Computed values

When the band of the symmetric N-C stretch of CH3 bonded to N (mixed with the rock of CH3 bonded to N; Si-N stretch of N bonded to two C and Si; the higher in wavenumber of 2 such; one mode per cell) at the reacting site after the step O-H* + SiMe2(NMe2)2 → O-SiMe(NMe2)2* + CH4 on α-cristobalite SiO2(101) surface with 4.9 single silanol groups per nm² (A_cell = 1.6 nm²) is calculated with PBEsol (remark: such values missed their lab check in r2SCAN+rVV10; the product may have lower forms), the ν̃_harm is 997 cm⁻¹.